First-principles data

Within r2SCAN+D3(BJ), substitutional phosphorus on the selenium site in 1T-vanadium(IV) selenide (P-3m1) (1 out of 18) is found to have a substitution energy E_sub of 1.19 eV.
Within GGA-PBEsol, Ga substituting for Ge (4-fold site) in Ba2AuIn4Ge3 (C222) (1 in 9) is found to have a substitution energy E_sub of -0.17 eV.